Computed values

compound & symmetry & system & method & remark & result \\
\hline
monoclinic WLuO$_4$ & P2/c & (010) plane strained biaxially by +2.4% & r2SCAN+D3(BJ) & - & density of states within about 0.4 eV of the Fermi level 0.445 states/eV per atom; energy relative to the unstrained cell 12.29 meV/atom; mean in-plane stress, positive in tension 6.820 GPa \\
monoclinic Mo$_5$Ti & P2/m & - & r2SCAN+SOC & - & density of states within about 0.4 eV of the Fermi level 0.497 states/eV per atom \\
TiZrSSe3 & P1 & - & DFT (LDA) & - & density of states within about 0.4 eV of the Fermi level 0.260 states/eV per atom \\
monoclinic PtPdTa$_{10}$ & C2/m & - & rVV10 & - & density of states within about 0.4 eV of the Fermi level 0.875 states/eV per atom \\
hexagonal NbTa$_2$N$_3$ & P$\bar{6}$2c & - & DFT-PBEsol & - & density of states within about 0.4 eV of the Fermi level 0.137 states/eV per atom \\
orthorhombic ordered W$_{0.75}$Mo$_{0.25}$Ta$_2$ & Immm & - & LDA (VWN) & - & density of states within about 0.4 eV of the Fermi level 0.967 states/eV per atom \\
tetragonal InCo$_2$Cr & I4/mmm & - & vdW-DF-cx & - & density of states within about 0.4 eV of the Fermi level 1.260 states/eV per atom; spin polarisation near the Fermi level 62.37 %; largest spin moment on one atom 1.846 μB \\
monoclinic ZnCu$_2$GeSe$_3$Te & Cm & - & PBEsol+D3(BJ) & - & density of states within about 0.4 eV of the Fermi level 0.167 states/eV per atom \\
tetragonal In$_4$TaHf & P4/mmm & - & DFT (LDA) & - & density of states within about 0.4 eV of the Fermi level 0.509 states/eV per atom \\
HfTi4Mn & P-1 & - & DFT-PBEsol & - & density of states within about 0.4 eV of the Fermi level 0.978 states/eV per atom; highest zone-centre vibration of the computed cell 290.5 cm⁻¹ \\
Ba2Zn2Al & C2/m & - & DFT-r2SCAN & - & density of states within about 0.4 eV of the Fermi level 0.622 states/eV per atom \\
TaSn3S5Se3 & Pm & - & DFT-PBEsol & - & density of states within about 0.4 eV of the Fermi level 0.193 states/eV per atom \\
tetragonal Al$_4$Ir$_6$VTa & I4/mmm & +2.4% uniaxial strain parallel to [001] & rMS-RPBEl & - & density of states within about 0.4 eV of the Fermi level 0.373 states/eV per atom; energy relative to the unstrained cell 6.138 meV/atom; uniaxial stress, positive in tension 6.013 GPa \\
monoclinic VAgCuBaS$_4$ & C2 & - & DFT-PBEsol & - & density of states within about 0.4 eV of the Fermi level 0.336 states/eV per atom; spin polarisation near the Fermi level 87.20 %; highest zone-centre vibration of the computed cell 418.2 cm⁻¹; largest spin moment on one atom 0.909 μB \\
monoclinic Ga$_6$Co$_3$RuFe$_2$ & C2/m & - & r2SCAN+rVV10 & doubtful & density of states within about 0.4 eV of the Fermi level 0.446 states/eV per atom; spin polarisation near the Fermi level -17.60 %; largest spin moment on one atom 2.273 μB \\
Zr4TeS3 & Pmm2 & - & DFT-r2SCAN & - & density of states within about 0.4 eV of the Fermi level 0.467 states/eV per atom; highest zone-centre vibration of the computed cell 350.6 cm⁻¹ \\